Calculated properties

AlAs8Ga7 (space group F-43m), Ge_As, ordered alloy, 16e site, 4 Ga neighbours at a mean 2.46 Å / r²SCAN with HSE06 band edges + a hydrogenic model with r²SCAN's band mass (remark: spin-orbit coupling matters here, and is left out; this method missed its lab check) / transition level ε(0/−1) measured from the VBM 0.04 eV / transition level ε(0/−1) measured down from the CBM 1.45 eV
alpha-quartz SiO2 (space group P3221), C on Si's site next to F on O's site, net spin 0 μB at charge +1 and 1 μB at charge 0, in a metastable form at charge +1 / r2SCAN (remark: it has rearranged away from the named sites; this method missed its lab check) / transition level ε(+1/0) measured from the VBM 4.05 eV / transition level ε(+1/0) measured down from the CBM 2.56 eV
normal spinel Al2MgO4, P_Mg / HSE06 (remark: a charge may not be stable; the host's gap may be too narrow) / transition level ε(+1/0) measured from the VBM 5.28 eV / transition level ε(+1/0) measured down from the CBM 1.90 eV / transition level ε(0/−1) measured from the VBM 5.48 eV / transition level ε(0/−1) measured down from the CBM 1.71 eV
rock-salt PbSe (space group Fm-3m), Y_Pb / r²SCAN+rVV10 with HSE06 band edges + a hydrogenic model with r²SCAN's band mass (remark: spin-orbit coupling matters here, and is left out; this method missed its lab check) / transition level ε(+1/0) measured from the VBM 0.72 eV / transition level ε(+1/0) measured down from the CBM 0.00 eV
Pb substitutional at the Ga site of freestanding single-layer GaSe / HSE06 (remark: such values missed their lab check) / transition level ε(+1/0) measured from the VBM 1.44 eV / transition level ε(+1/0) measured down from the CBM 1.40 eV / vacuum-referenced (+1/0) charge transition level -4.87 eV / transition level ε(0/−1) measured from the VBM 2.02 eV / transition level ε(0/−1) measured down from the CBM 0.83 eV / vacuum-referenced (0/-1) charge transition level -4.29 eV
MgZn7Se8 (space group F-43m), interstitial F, an ordered alloy / r²SCAN with HSE06 band edges (remark: a lower state may be missing; the host's gap may be too narrow) / transition level ε(+1/−1) measured from the VBM 0.48 eV / transition level ε(+1/−1) measured down from the CBM 2.01 eV
cubic O3Sc2 (space group Ia-3), (Va_O–N_O) defect complex, energetically preferred configuration in each charge state / HSE06 (remark: its two charges lie on unlike sites or axes; not checked against measurements) / transition level ε(+1/0) measured from the VBM 3.87 eV / pressure coefficient of the (+1/0) transition level relative to the valence band maximum -7 meV/GPa / pressure coefficient of EC − ε(+1/0) 15 meV/GPa
Al7BN8 (space group Cm), interstitial Ti, an ordered alloy / DD-RSH-CAM (remark: a lower state may be missing; the guest may have taken a host atom's site; less sure for a partly filled d or f shell; this method missed its lab check) / transition level ε(+4/+2) measured from the VBM 1.96 eV / transition level ε(+4/+2) measured down from the CBM 3.94 eV / transition level ε(+2/+1) measured from the VBM 3.28 eV / transition level ε(+2/+1) measured down from the CBM 2.61 eV / transition level ε(+1/0) measured from the VBM 4.25 eV / transition level ε(+1/0) measured down from the CBM 1.64 eV
alpha-Bi2Te3, O_i / r²SCAN+rVV10 with HSE06 band edges (remark: a lower state may be missing; spin-orbit coupling matters here, and is left out; this method missed its lab check) / transition level ε(0/−2) measured from the VBM 0.50 eV / transition level ε(0/−2) measured down from the CBM 0.34 eV
Al7N8Sc (space group Cm), Sr_Al, alloy with ordered site occupancy, 2a crystallographic site with 4 adjacent nitrogen atoms, 1.91 Å away on average / DD-RSH-CAM (remark: this method missed its lab check) / transition level ε(0/−1) measured from the VBM 1.90 eV / transition level ε(0/−1) measured down from the CBM 4.10 eV
zinc-blende ZnS (space group F-43m), interstitial Fe / r²SCAN with HSE06 band edges (remark: a lower state may be missing; less sure for a partly filled d or f shell; the host's gap may be too narrow) / transition level ε(+2/+1) measured from the VBM 1.30 eV / transition level ε(+2/+1) measured down from the CBM 2.07 eV / transition level ε(+1/0) measured from the VBM 2.73 eV / transition level ε(+1/0) measured down from the CBM 0.64 eV
beta-Ga2O3 (space group C2/m), N on O's site next to a vacancy of O, on the O site with 4 Ga neighbours at a mean 2.01 Å and the O site with 3 Ga neighbours at a mean 1.87 Å, net spin 1 μB at charge +2 and 0 μB at charge +1, in a metastable form at charge +1 / r2SCAN (remark: this method missed its lab check) / transition level ε(+2/+1) measured from the VBM 1.47 eV / transition level ε(+2/+1) measured down from the CBM 1.55 eV
m-O2Zr, Zr_i, M_tot = 0 μ_B at q = 0, M_tot = 1 μ_B at q = -1, metastable state at q = 0 / HSE06 / transition level ε(0/−1) measured from the VBM 4.86 eV / transition level ε(0/−1) measured down from the CBM 0.43 eV
zinc-blende AsGa (space group F-43m), Sb_Ga, energetically preferred configuration in each charge state / DD-r²SCAN / transition level ε(+2/+1) measured from the VBM 0.70 eV / pressure coefficient of the (+2/+1) transition level relative to the valence band maximum 13 meV/GPa / pressure coefficient of EC − ε(+2/+1) 101 meV/GPa
substitutional Zr on the Se site in freestanding 2H-WSe2 monolayer / rev-vdW-DF2 (remark: such values missed their lab check) / transition level ε(+1/0) measured from the VBM -0.06 eV / transition level ε(+1/0) measured down from the CBM 1.66 eV / vacuum-referenced (+1/0) charge transition level -5.37 eV
free-standing 1T-HfS2 ML with NO in place of one S atom / HSE06 (remark: such values missed their lab check) / transition level ε(0/−1) measured from the VBM 0.61 eV / transition level ε(0/−1) measured down from the CBM 1.57 eV / vacuum-referenced (0/-1) charge transition level -6.45 eV
interstitial W in amorphous TiO2, most stable site in each amorphous cell, cell-averaged / DD-PBE0 on r²SCAN geometries (remark: not checked against measurements; a learned potential made the glass; charge or spin leaves the guest in some cells; a charge between them is left out, as it didn't stay on the guest) / transition level ε(+6/+4) measured from the VBM 3.21 eV
bixbyite In2O3, (H_i–C_O) defect complex, M_tot = 0 μ_B at q = +3, M_tot = 1 μ_B at q = +2, metastable state at q = +3 / r2SCAN (remark: it has rearranged away from the named sites; one charge is never the lowest (negative U); this method missed its lab check) / transition level ε(+3/+2) measured from the VBM 0.52 eV / transition level ε(+3/+2) measured down from the CBM 1.15 eV
rutile (O2Ti), Mo_Ti, M_tot = 0 μ_B at q = +2, M_tot = 1 μ_B at q = +1 / HSE06 (remark: depends on the cell's size) / transition level ε(+2/+1) measured from the VBM 2.24 eV / transition level ε(+2/+1) measured down from the CBM 1.18 eV
rhombohedral perovskite AlLaO3, As_La / G0W0 from r²SCAN + r²SCAN relaxation energies (remark: r2SCAN misplaces the host's 4f levels; the host's gap may be too narrow; not converged with the cell's size; not checked against measurements) / transition level ε(0/−1) measured from the VBM 4.44 eV / transition level ε(−1/−2) measured from the VBM 4.84 eV
C (space group Fd-3m), Na on C's site, net spin 2 μB at charge -1 and 1 μB at charge -2 / DD-r²SCAN (remark: the spin is unsure) / transition level ε(−1/−2) measured from the VBM 4.24 eV / transition level ε(−1/−2) measured down from the CBM 1.34 eV
zinc-blende GeSi, (Va_Si–P_Si) defect complex, ordered alloy, total magnetic moment 1 μB for q = 0 and 2 μB for q = -1 / HSE06 (remark: the spin is unsure; the same atoms are lower as another defect) / transition level ε(0/−1) measured from the VBM 0.48 eV / transition level ε(0/−1) measured down from the CBM 0.61 eV
cubic O3Y2 (space group Ia-3), (F_O–Al_Y) defect complex, energetically preferred configuration in each charge state / DD-r²SCAN (remark: not checked against measurements) / transition level ε(+1/0) measured from the VBM 5.74 eV / pressure coefficient of the (+1/0) transition level relative to the valence band maximum 16 meV/GPa / pressure coefficient of EC − ε(+1/0) 13 meV/GPa
MgZnO2 (space group Pmc21), Sb on Mg's site, an ordered alloy / DD-RSH-CAM (remark: the host's gap may be too wide) / transition level ε(+3/+1) measured from the VBM 3.27 eV / transition level ε(+3/+1) measured down from the CBM 2.47 eV
β-N4Si3, (P_Si–Ge_Si) defect complex, M_tot = 0 μ_B at q = -1, M_tot = 1 μ_B at q = -2, metastable state at q = -2 / r2SCAN (remark: it has rearranged away from the named sites; one charge is never the lowest (negative U); this method missed its lab check) / transition level ε(−1/−2) measured from the VBM 4.69 eV / transition level ε(−1/−2) measured down from the CBM 0.30 eV
alpha-Al2O3 (space group R-3c), Tc_Al, M_tot = 1 μ_B at q = +3, M_tot = 2 μ_B at q = +2 / HISS (remark: this method missed its lab check) / transition level ε(+3/+2) measured from the VBM 0.47 eV / transition level ε(+3/+2) measured down from the CBM 8.97 eV
wurtzite GaN (space group P63mc), Ca on Ga's site next to P on N's site, in its lowest form at each charge / HSE06 (remark: its two charges lie on unlike sites or axes; not checked against measurements) / transition level ε(+1/0) measured from the VBM 1.07 eV / pressure coefficient of the (+1/0) transition level relative to the valence band maximum 1 meV/GPa / pressure coefficient of EC − ε(+1/0) 37 meV/GPa
GaInO4Zn (space group P2/m), (F_i–Mg_Zn) defect complex, cation-ordered structure, total magnetic moment 1 μB for q = 0 and 0 μB for q = -1 / HSE06 (remark: the same atoms are lower as another defect) / transition level ε(0/−1) measured from the VBM 0.92 eV / transition level ε(0/−1) measured down from the CBM 2.10 eV
HfZrO4 (space group Pc), La on Zr's site next to N on O's site, an ordered alloy, in its lowest form at each charge / r2SCAN (remark: its two charges lie on unlike sites or axes; not checked against measurements) / transition level ε(+2/+1) measured from the VBM 0.90 eV / pressure coefficient of the (+2/+1) transition level relative to the valence band maximum -6 meV/GPa / pressure coefficient of EC − ε(+2/+1) 19 meV/GPa
diamond-cubic Ge (space group Fd-3m), (F_i–Si_Ge) defect complex, energetically preferred configuration in each charge state / DD-r²SCAN / transition level ε(+1/−1) measured from the VBM 0.07 eV / pressure coefficient of the (+1/-1) transition level relative to the valence band maximum -34 meV/GPa / pressure coefficient of EC − ε(+1/-1) 82 meV/GPa
single nitrogen atom adsorbed on a suspended MoSi2N4 monolayer / dielectric-dependent range-separated hybrid r²SCAN (remark: such values missed their lab check) / transition level ε(+1/0) measured from the VBM 0.42 eV / transition level ε(+1/0) measured down from the CBM 2.43 eV / vacuum-referenced (+1/0) charge transition level -5.61 eV / transition level ε(0/−1) measured from the VBM 1.33 eV / transition level ε(0/−1) measured down from the CBM 1.52 eV / vacuum-referenced (0/-1) charge transition level -4.70 eV
ZrSiO4 (space group I41/amd), N on O's site, net spin 0 μB at charge +5 and 1 μB at charge +4, in a metastable form at charge +4 / HISS (remark: it has rearranged away from the named sites; the same atoms are lower as another defect; an unsure charge correction; this method missed its lab check) / transition level ε(+5/+4) measured from the VBM 2.63 eV / transition level ε(+5/+4) measured down from the CBM 4.78 eV